We ran DFT-LDA on TiO₂ in the rutile structure with Mg on 1 of the Ti sites and 1 O site left vacant in 8 formula units (lowest arrangement found, (110) film at +2% biaxial strain, space group P1, the ideal rutile cell's axes a ≤ b) (remark: the same calculation in PBEsol on the r2SCAN+rVV10 structure missed its lab check; for one orientation of the dopants) and found that its optical dielectric constant ε_opt (E ∥ a) is 5.92, its ion-clamped dielectric constant along b is 6.07 and its optical dielectric constant along the c axis is 6.84. We ran RPBE on O at the Mo(110)/α-Al₂O₃(0001) coincidence interface with Al-terminated α-Al₂O₃ (one solute atom per 0.77 nm², matched at 11:4 surface cells, rotated by 7.1°, Al2O3 strained by 2.4% and -3.9%) (remark: the same calculation in r2SCAN missed its lab check; an idealized interface, with no sites tried inside the Al2O3; the cell's two interfaces act on each other across the thin layer) and found that its Rice-Wang embrittlement energy per solute atom, signed negative for embrittlers and positive for cohesion enhancers, solute ending up on the Al₂O₃ fracture surface is 4.43 eV. We ran RPBE//rev-vdW-DF2 on the reaction CH3I* → CH3* + I* on Al/Co-terminated CoAl(110) (remark: not checked against measurements) and found that its reaction energy at infinite separation of the adsorbed species is -1.42 eV. When the gas-phase dissociation Ge(allyl)Me3⁺ → GeMe3⁺ + allyl is calculated with ωB97M-V//ωB97X-D3(BJ) (remark: not checked against measurements), the D(0 K) is 1.07 eV. We ran CCSD(T)//ωB97X-D3(BJ) on the gas-phase dissociative ionization e⁻ + Au(C2H4) → Au + C2H4⁺ + 2 e⁻ (remark: not checked against measurements) and found that its thermochemical onset at 0 K is 10.98 eV. We ran HISS + transition-state theory with r2SCAN prefactors on H interstitial in 4:2:3 (In:Ga:Zn) amorphous In-Ga-Zn oxide (mean over sites) (remark: a learned potential made the glass; not checked against measurements; in r2SCAN it would probably ionise first at some sites) and found that its log10 of the hop rate (s⁻¹) for the lowest-barrier H jump between metal atoms, charge state -1, 100 °C is 1.8, its log10 of the hop rate (s⁻¹) for the lowest-barrier H jump between metal atoms, charge state -1, 250 °C is 5.0 and its log10 of the hop rate (s⁻¹) for the lowest-barrier H jump between metal atoms, charge state -1, 400 °C is 6.8. We ran RPBE//rev-vdW-DF2 on the splitting of SiH₂CH₃* into CH₃* and SiH₂* on the NbSi₂(101̄2) surface with silicon as the outermost layer (remark: not checked against measurements) and found that its reaction energy at infinite separation of the adsorbed species is -0.05 eV. We ran r2SCAN ΔSCF on r2SCAN+rVV10 geometries on an O atom (in C9H17HfN2O3; bonded to 2 O) of the adsorbed product of the step O-Hf(C5H5)(NMe2)2* + O3 → O-Hf(C5H5)(NMe2)(NMeCH2-OOOH)* (earlier: HfCp(NMe2)3 binds at O-H and loses NMe2 as HNMe2) on hydroxylated monoclinic HfO₂ (1̄11) facet with 2.3 terminal OH and 2.3 μ-OH groups per nm² (coverage 0.76 per nm²) (remark: not checked against measurements; the product may have lower forms) and found that its initial-state part of the O 1s shift (relative to O bonded to 2 O in gaseous O3) is -4.53 eV. We ran r2SCAN+rVV10 on a free-standing (211) film of 5 cation layers cut from antipolar orthorhombic (Pbca) ZrO2 (indexed on a 10.1 × 5.3 × 5.1 Å cell, at -1.5% biaxial strain, bare) (remark: not checked against measurements) and found that its avg. bond length of surface O (CN = 2) is 1.99 Å, its average Bader charge of surface O_2c is -1.26 e, its avg. bond length of surface O (CN = 3) is 2.15 Å, its average Bader charge of surface O_3c is -1.34 e, its avg. bond length of surface O (CN = 4) is 2.18 Å and its average Bader charge of surface O_4c is -1.35 e. When GaAs (F-43m) at 6.25% Ge occupancy of the As site (1.4×10²¹ Ge atoms per cm³) (periodic array of neutral dopants, at the undoped r2SCAN lattice, site symmetry -43m) is calculated with r²SCAN (remark: not checked against measurements), the average Ge nearest-neighbor distance is 2.419 Å, the shift of Ge away from its nominal lattice site is 0.00 Å and the mean radius R_1 of the replaced atom's first coordination shell in the dopant-free host is 2.454 Å. When a Zn atom (bonded to 4 O; 4.00 Å from the defect) at interstitial H (charge -1; as H on metal; nearest metals Zn at 1.6 Å, In at 2.0 Å, Zn at 3.2 Å, Zn at 3.3 Å and In at 3.7 Å) in a-InGaZnO₄ (low density, 5.53 g/cc) is calculated with LAK on r2SCAN geometries (remark: such values missed their lab check; a learned potential made the glass; usually not the lowest form at this charge), the ⁶⁷Zn NMR quadrupolar coupling parameter C_Q is -10.5 MHz. When CHCHC(O)CCHC adsorbed on Mo(110) is calculated with RPBE//rev-vdW-DF2 (remark: the same calculation in rev-vdW-DF2 missed its lab check), the ΔE_form with CH₄, H₂O and H₂ gases as the energy reference is 7.18 eV. When Cl on N's site in BN in F-43m (charge +2, no free-carrier scattering, 1e20 defects/cm³) is calculated with r2SCAN + T-matrix and Boltzmann transport (remark: this method missed its lab check on dopants that give free carriers; the defect's scattering is probably a little low), the average inverse phonon lifetime due to defects at 3 THz is 0.11 ns⁻¹, the average inverse phonon lifetime due to defects at 4 THz is 0.37 ns⁻¹, the average inverse phonon lifetime due to defects at 6 THz is 2.4 ns⁻¹, the average inverse phonon lifetime due to defects at 8 THz is 12 ns⁻¹, the average inverse phonon lifetime due to defects at 12 THz is 220 ns⁻¹ and the average inverse phonon lifetime due to defects at 16 THz is 120 ns⁻¹. We ran ωB97X-D3(BJ) on gaseous TiFCl2⁻ (triplet, anion of: dichlorofluorotitanium) and found that its Ti–F distance is 1.853 Å, its Ti–Cl interatomic distance (central atom to ligand) is 2.361 Å, its bond angle ∠(Cl–Ti–Cl) is 115 ° and its θ(Cl–Ti–F) is 123 °. When a W-for-Hf substitution (W_Hf) in ordered Hf₀.₅Zr₀.₅O₂ in Pc (net spin 2 μB at charge 0 and 3 μB at charge -1) is calculated with r²SCAN (remark: such energies were too low in their lab check), the vertical photoionization energy for electron emission from charge state -1 is 1.77 eV. When an isolated pair of neutral H and P atoms (lowest electronic state found, head-on collision, by centre-of-mass energy) is calculated with scalar-relativistic CCSD(T) (remark: not checked against measurements), the r_min(E = 1000 eV) is 0.1138 Å and the r_min(E = 3000 eV) is 0.0518 Å. When a Zr monovacancy (V_Zr) in Zr₄Al₃ in P6/mmm (the 2d Zr site) is calculated with RPBE + defect scattering theory (remark: not checked against measurements), the direction-averaged residual resistivity per atomic percent in the dilute limit is 44.2 μΩ cm per at.%. When the (001) surface of Ga₂O₃ (gallium(III) oxide) in C2/m (β-gallia-type structure, axes b < c < a, β = 104°, 17.0 Å slab, relaxed in the 1×1 cell, cut between atomic planes 0.71 Å apart, with O outermost on both sides, for the Ga atom 0.95 Å below the outermost atom) is calculated with r²SCAN (remark: may depend on the slab's thickness), the z − z_bulk (z along the outward surface normal) is 0.25 Å, the in-plane displacement from the bulk position is 0.02 Å, the q_Bader is 1.90 e and the shortest Ga-O interatomic distance is 1.807 Å. When the elementary step cyclo[C(CH₂CH₃)CH₂CH₂CH₂CH₂]_ads → cyclo[C(CH₂CH₃)CH₂CH₂CH₂CH]_ads + H_ads at the Al-terminated RuAl(100) surface is calculated with harmonic transition-state theory on RPBE//rev-vdW-DF2, the log10 of the forward rate constant in s⁻¹ at 200 °C is 3.0, the log10 of the forward rate constant in s⁻¹ at 300 °C is 4.9, the log10 of the forward rate constant in s⁻¹ at 400 °C is 6.2 and the log10 of the reverse rate constant in s⁻¹ at 300 °C, per site at unit coverages is 6.4. When the gas-phase reaction HfCl4 + Si(NH2)(OSiH3)3 → Hf(NH2)Cl3 + SiCl(OSiH3)3 (second reactant: a molecular model of an amino group on oxide; surface modeled: silicon oxynitride) is calculated with ωB97X-D3(BJ) (remark: another of the model's groups binds in the highest saddle, which may lie too low), the entropy of activation at 298 K with respect to the free reactants (singlet channel, 1 bar standard state) is -241.3 J/(mol K) and the ZPE(TS) − ΣZPE(isolated reactants) for the singlet path is 11.3 kJ/mol. When an intermediate in the gas-phase exchange of ligands between Al(C₂H₅)₃ and Al(CH₃)₃ to give Al(C₂H₅)₂(CH₃) and Al(C₂H₅)(CH₃)₂ (singlet, with both the old and the new bonds) is calculated with ωB97X-D3(BJ), the Al-C distance (shorter bond that the reaction breaks) is 2.13 Å, the Al-C Mayer bond order (shorter bond that the reaction breaks) is 0.55, the Al-C distance (longer bond that the reaction breaks) is 2.14 Å, the Al-C Mayer bond order (longer bond that the reaction breaks) is 0.56, the r(Al–C) for the shorter of the bonds formed in the reaction is 2.12 Å and the Al-C Mayer index, shorter of the reaction's new bonds is 0.66. We ran r2SCAN+rVV10 on the reaction O-H* + HfCp(NMe2)3 → O-Hf(C5H5)(NMe2)2* + HNMe2 (first ligand exchange) on α-cristobalite SiO2(101) with 4.9 single silanols per nm² (1.63 nm² cell) (remark: not checked against measurements) and found that its pre-reaction adsorption energy, negative when bound is -1.10 eV, its reaction energy ΔE, separated reactants → separated products is -1.55 eV, its energy of reaction from isolated reactants to isolated products, at the best site identified is -1.80 eV, its product-complex energy relative to the separated reactants (products adsorbed, not yet desorbed) is -2.26 eV and its E_des (product) is 0.71 eV. We ran vdW-DF2 on (2,4-dimethylpentadienyl)(ethylcyclopentadienyl)ruthenium adsorbed on bare Co(0001) (coverage 0.68 per nm², intact) (remark: the same calculation in r2SCAN+rVV10 missed its lab check; partly dissociated, with a bond stretched by over 18%; at best metastable, as a reacted form is lower in r2SCAN+rVV10) and found that its adsorption energy (negative if bound) is -0.12 eV. When the rupture of the silicon–oxygen bond of SiF₃–OB(OH)₂, a molecular model of borosilicate glass, through H₃O⁺-mediated acid hydrolysis in water (3 further explicit waters, etchant at 1 mol/L, associative path) is calculated with r2SCAN-D4/SMD//B3LYP-D4 (remark: this method missed its lab check; probably too high, as the hydronium must stay beside the bond), the G(reactant complex) − G(separated reactants) at 25 °C is 31.0 kJ/mol, the free energy of intermediate 1 (adduct) at 25 °C with respect to the separated reactants is 36.7 kJ/mol, the ΔG(separated reactants → transition state 2) for forming the Si–O bond at 25 °C is 64.6 kJ/mol, the Gibbs free energy change from the separated reactants to the second intermediate, an adduct, at 25 °C is 48.4 kJ/mol, the Gibbs free energy change for forming the third intermediate (adduct) from the isolated reactants at 25 °C is 46.3 kJ/mol and the Gibbs free energy of TS4 (Si–O cleavage and H transfer) relative to the separated reactants at 25 °C is 54.4 kJ/mol. When interstitial Zn in Si2N2O in Cmc21 (in the lowest form on its migration path) is calculated with GGA-PBEsol (remark: not checked against measurements), the minimum principal component of the elastic dipole tensor for q = 0 (positive = expansive) is 7.6 eV, the middle principal value of the elastic dipole tensor P_ij at q = 0 (positive = expands the crystal) is 8.8 eV and the P_1 in the 0 charge state (elastic dipole principal values ordered P_1 ≥ P_2 ≥ P_3, positive for dilatation of the crystal) is 10.9 eV. We ran rev-vdW-DF2//r2SCAN+rVV10 on the reaction C5H7O2* + H* → Hacac at a full inhibitor layer of acetylacetone (enol) (bound by Hacac + NH2* → C5H7O2* + NH3; 3.4 per nm²) on a-Si₃N₄ with an areal density of 4.3 per nm² for NH₂ and 4.3 per nm² for NH (1.16 nm² cell) (remark: r2SCAN+rVV10 missed its lab check on layers' densities and losses; its edge-sharing tetrahedra may be unusually reactive; one patch of a glass that a learned potential made; the product isn't quite the equation's; the slab has a lower form) and found that its reaction energy to the separated products is 3.38 eV. When the overall reaction MoO₂Cl₂ (g) + 3SiH₄ (g) → MoSi₂ (s) + SiCl₂ (g) + 4H₂ (g) + 2H₂O (g) is calculated with optB88-vdW//rev-vdW-DF2 (remark: this method missed its lab check, putting depositions too far uphill), the reaction energy (electronic) is -0.78 eV, the reaction Gibbs energy at 200 °C with all gaseous species at partial pressures of 1 bar is -2.23 eV, the reaction Gibbs energy at 300 °C with all gaseous species at partial pressures of 1 bar is -2.57 eV and the reaction Gibbs energy at 400 °C with all gaseous species at partial pressures of 1 bar is -2.91 eV. We ran PBEsol on HSE06 geometries on a Sn monovacancy (V_Sn) in tetragonal rutile stannic oxide (charge -3, spin 1/2, about C1 symmetry, nucleus: Sn with 6 O at 1.96 to 2.11 Å, 3.84 Å from the atom with the most spin) (remark: the isotropic part lacks core polarization) and found that its ¹¹⁹Sn isotropic hyperfine parameter is 37.6 MHz and its anisotropic ¹¹⁹Sn hyperfine coupling constant b (A∥ = a + 2b) is -0.33 MHz. When Al(CH₃CH(CH₂)CH₃)Br₂* → AlBr₂* + CH₃CH(CH₂)CH₃* on the Al-terminated Al₃Ti(110) surface is calculated with harmonic transition-state theory on rev-vdW-DF2 (remark: this method missed its lab check on barriers), the log10 of the forward rate constant in s⁻¹ at 200 °C is 7.9, the log10 of the forward rate constant in s⁻¹ at 300 °C is 8.6, the log10 of the forward rate constant in s⁻¹ at 400 °C is 9.2, the log10 of the reverse rate constant in s⁻¹ at 300 °C, per site at unit coverages is 10.5 and the reactive sticking coefficient at 300 °C (log10) is 0.0. We ran PBE0-D3(BJ)/SMD//B3LYP-D4 on the aqueous oxidation of the Ge-Si bond of GeHF2-SiH3 (a cluster model of SiGe) by peracetic acid (3 further explicit waters, etchant at 1 mol/L, an alternative to the lowest path found, multistep oxidation) (remark: this method missed its lab check; ωB97M-V's barriers for Ge and SiGe are far above those from measured etch rates) and found that its overall free-energy barrier ΔG‡ (25 °C, largest climb from the reactants or any earlier minimum) is 79.4 kJ/mol. When Zr5Pt3 in P63/mcm (r2SCAN structure) is calculated with LAK + Boltzmann transport with a constant mean free path (remark: not checked against measurements), the transverse orbital magnetoresistance Δρ/ρ at Bλ = 100 T nm (averaged over three axes) is 4.1 %, the transverse orbital magnetoresistance Δρ/ρ at Bλ = 1000 T nm (averaged over three axes) is 75 %, the longitudinal orbital MR ratio [ρ(B) − ρ(0)]/ρ(0) at Bℓ = 100 T nm, three-axis mean is 1.9 % and the longitudinal orbital MR ratio [ρ(B) − ρ(0)]/ρ(0) at Bℓ = 1000 T nm, three-axis mean is 20 %. When a Cu-for-Ga substitution (Cu_Ga) in GaAs (gallium(III) arsenide) is calculated with HSE (remark: spin-orbit coupling matters here, and is left out; may be too deep; less sure for a partly filled d or f shell; this method missed its lab check), the acceptor ionization energy (0/-1) is 0.21 eV, the charge-state transition level (0/-1) under the CBM is 1.15 eV, the charge-state transition level (-1/-2) referenced to the VBM is 0.62 eV and the charge-state transition level (-1/-2) under the CBM is 0.74 eV. Measurements on GaAs (F-43m) find a defect level above the valence band of 0.15 eV (for Cu, acceptor, Cu_A level) and a defect level above the valence band of 0.14 eV (for Cu, acceptor, second of five levels). Measurements on GaAs (zincblende, F-43m) find a defect level above the valence band of 0.19 eV (for Cu, acceptor).